Calculated properties

When F-43m ZnSe with [In_Zn] = 1.4×10²¹ cm⁻³ (6.25% of Zn sites) (without spin-orbit coupling, periodic arrangement of neutral dopant atoms, undoped bulk r2SCAN cell dimensions) is calculated with TASK on r2SCAN geometries (remark: not checked against measurements; its carriers are neither clearly free nor bound), the computed average position of the spin-majority impurity-derived gap band with respect to the valence band top is 2.46 eV, the computed E_bottom(in-gap impurity band, majority spin) − E_V is 2.11 eV, the computed upper edge of the majority-spin impurity band in the gap, measured from the valence band maximum is 2.52 eV, the occupancy of the majority-spin in-gap impurity band is 100 %, the in-gap IB weight on In (majority spin, ↑) is 33 % and the contribution of the atoms neighboring In to the majority-spin in-gap impurity band is 52 %.
When 2H-MoSe2 (P63/mmc) with I on 2.08% of the Se sites (6.7×10²⁰ cm⁻³) (bulk layered crystal, periodic array of neutral dopants, at the undoped r2SCAN+rVV10 lattice, no spin-orbit coupling) is calculated with HSE06 on r2SCAN+rVV10 geometries (remark: not checked against measurements; its carriers are neither clearly free nor bound), the computed average position of the spin-majority impurity-derived gap band with respect to the valence band top is 1.27 eV, the computed E_bottom(in-gap impurity band, majority spin) − E_V is 1.03 eV, the computed upper edge of the majority-spin impurity band in the gap, measured from the valence band maximum is 1.34 eV, the occupancy of the majority-spin in-gap impurity band is 50 %, the in-gap IB weight on I (majority spin, ↑) is 8 % and the contribution of the atoms neighboring I to the majority-spin in-gap impurity band is 56 %.
When 2H-MoTe2 (P63/mmc) substitutionally doped with tin to 5.4×10²⁰ cm⁻³ (4.17% of the molybdenum sites) (non-SOC calculation, bulk layered phase, ordered array of charge-neutral dopants, undoped lattice constants from r2SCAN+rVV10) is calculated with TASK on r2SCAN+rVV10 geometries (remark: not checked against measurements; the valence band edge is ill-defined), the computed average position of the spin-majority impurity-derived gap band with respect to the valence band top is 0.75 eV, the computed E_bottom(in-gap impurity band, majority spin) − E_V is 0.58 eV, the computed upper edge of the majority-spin impurity band in the gap, measured from the valence band maximum is 0.82 eV, the occupancy of the majority-spin in-gap impurity band is 0.0 %, the in-gap IB weight on Sn (majority spin, ↑) is 0.0 % and the contribution of the atoms neighboring Sn to the majority-spin in-gap impurity band is 2 %.
When Sn-substituted InAlP2 (P-4m2, 6.25% of Al atoms replaced, dopant density 6.8×10²⁰ cm⁻³) (ordered alloy, neutral dopants in a periodic supercell, undoped r2SCAN lattice parameters, without SOC) is calculated with HSE06 on r2SCAN geometries (remark: not checked against measurements), the computed average position of the spin-majority impurity-derived gap band with respect to the valence band top is 1.95 eV, the computed E_bottom(in-gap impurity band, majority spin) − E_V is 1.78 eV, the computed upper edge of the majority-spin impurity band in the gap, measured from the valence band maximum is 2.07 eV, the occupancy of the majority-spin in-gap impurity band is 100 %, the in-gap IB weight on Sn (majority spin, ↑) is 31 % and the contribution of the atoms neighboring Sn to the majority-spin in-gap impurity band is 45 %.
When 3C-SiC (F-43m) with Zn on 6.25% of the Si sites (3.0×10²¹ cm⁻³) (periodic array of neutral dopants, at the undoped r2SCAN lattice, no spin-orbit coupling) is calculated with TASK on r2SCAN geometries (remark: not checked against measurements; its carriers are neither clearly free nor bound; the valence band edge is ill-defined), the computed average position of the spin-majority impurity-derived gap band with respect to the valence band top is 0.16 eV, the computed E_bottom(in-gap impurity band, majority spin) − E_V is -0.12 eV, the computed upper edge of the majority-spin impurity band in the gap, measured from the valence band maximum is 0.39 eV, the occupancy of the majority-spin in-gap impurity band is 51 %, the in-gap IB weight on Zn (majority spin, ↑) is 14 % and the contribution of the atoms neighboring Zn to the majority-spin in-gap impurity band is 38 %.
We ran TASK on r2SCAN+rVV10 geometries on 2H-phase MoTe2 (P63/mmc) with 12.5% substitution of Re for Mo (dopant density 1.6×10²¹ cm⁻³) (bulk layered crystal, periodic neutral dopants, undoped r2SCAN+rVV10 lattice, site symmetry mm2, no SOC) (remark: not checked against measurements; another form is close in energy, and other methods may prefer it) and found that its computed average position of the spin-majority impurity-derived gap band with respect to the valence band top is 0.58 eV, its computed E_bottom(in-gap impurity band, majority spin) − E_V is 0.31 eV, its computed upper edge of the majority-spin impurity band in the gap, measured from the valence band maximum is 0.70 eV, its occupancy of the majority-spin in-gap impurity band is 100 %, its in-gap IB weight on Re (majority spin, ↑) is 29 % and its contribution of the atoms neighboring Re to the majority-spin in-gap impurity band is 13 %.
When cubic SiC (3C, F-43m) doped with 7.6×10²⁰ cm⁻³ V (1.56% of the Si sites) (neutral impurities periodically arranged on sites of -42m symmetry, undoped crystal's r2SCAN cell dimensions, no spin-orbit interaction) is calculated with TASK on r2SCAN geometries (remark: not checked against measurements; another form is close in energy, and other methods may prefer it), the computed average position of the spin-majority impurity-derived gap band with respect to the valence band top is 1.36 eV, the computed E_bottom(in-gap impurity band, majority spin) − E_V is 1.29 eV, the computed upper edge of the majority-spin impurity band in the gap, measured from the valence band maximum is 1.41 eV, the occupancy of the majority-spin in-gap impurity band is 100 %, the in-gap IB weight on V (majority spin, ↑) is 82 % and the contribution of the atoms neighboring V to the majority-spin in-gap impurity band is 4 %.